Computed values

We ran transition-state theory on r2SCAN+rVV10 on the reaction [C4H9O3P]H* + Ru(EtCp)2 → [C4H9O3P]Ru(EtCp)* + EtCpH (Ru(EtCp)2 = bis(ethylcyclopentadienyl)ruthenium) at a full inhibitor layer of butylphosphonic acid (bound by BuPO3H2 → PC4H10O3* + ½ H2; 5.6 per nm²) on clean TiN(100) (surface cell area 1.78 nm², p = 10 Pa) (remark: not checked against measurements; from a constrained structure, not a true saddle; its electronic state is in doubt; with estimated vibrations) and found that its Arrhenius activation energy at 250 °C, relative to the adsorbed state is 9.11 eV, its log10 of the frequency factor for reaction of the adsorbed molecule in s⁻¹ at 250 °C is 13.5 and its log10[k(250 °C)/s⁻¹] for the adsorbed precursor state reacting is -74.2.

We ran transition-state theory on HSE06-D3(BJ)//r2SCAN+rVV10 on the reaction O-H* + Ru(cymene)(chd) → O-Ru(cymene)(chd·H)* (Ru(cymene)(chd) = (1,3-cyclohexadiene)(p-cymene)ruthenium) on amorphous HfO2 with 6.7×10¹⁴ OH/cm² (surface cell area 1.19 nm², p = 10 Pa) (remark: r2SCAN+rVV10 missed its lab check on sticking probabilities; a lower path may exist; one patch of a glass that a learned potential made) and found that its Arrhenius activation energy at 250 °C, relative to the adsorbed state is 1.23 eV, its log10[k(250 °C)/s⁻¹] for the adsorbed precursor state reacting is 0.1, its log10 of the reverse rate constant in s⁻¹ at 250 °C is 8.7 and its log₁₀ of the forward reaction rate per surface site (s⁻¹) at 250 °C, back reaction ignored is 0.1.

When the reaction MoOCl4 → MoOCl3* + Cl* at a full inhibitor layer of butanethiol (bound by BuSH → C4H9* + S* + ½ H2; 2.7 per nm²) on clean (110) facet of W (surface cell area 1.48 nm², p = 10 Pa) is calculated with transition-state theory on optB88-vdW//r2SCAN+rVV10 (remark: not checked against measurements; an unconfirmed saddle; the inhibitors move aside, over an unknown barrier; with estimated vibrations), the Arrhenius activation energy at 400 °C, relative to the adsorbed state is 0.50 eV, the log10[k(400 °C)/s⁻¹] for the adsorbed precursor state reacting is 9.5, the log10 of the reverse rate constant in s⁻¹ at 400 °C is 4.0 and the log10 of the reactive uptake coefficient at 400 °C is 0.0.

When the reaction N-H* + WCl5 → N-WCl4* + HCl at a full inhibitor layer of acetic acid (bound by AcOH + NH2* → C2H3O2* + NH3; 4.3 per nm²), less one molecule per cell, on amorphous Si3N4 with 4.3 NH2 and 4.3 NH per nm² (1.16 nm² cell, gas at 10 Pa) is calculated with transition-state theory on rev-vdW-DF2//r2SCAN+rVV10 (remark: not checked against measurements; an unconfirmed saddle; its edge-sharing tetrahedra may be unusually reactive; one patch of a glass that a learned potential made; the slab has a lower form; with estimated vibrations), the Arrhenius activation energy at 400 °C, relative to the adsorbed state is 1.49 eV, the log10[k(400 °C)/s⁻¹] for the adsorbed precursor state reacting is 2.1 and the log10 of the reactive uptake coefficient at 400 °C is -7.7.